Task: estimate the r²SCAN+rVV10 result for Bi3CuLa5 (space group P63/mcm).
Answer: dω_max/dP 2.6 cm-1/GPa and Grüneisen parameter γi of the highest-wavenumber mode 1.10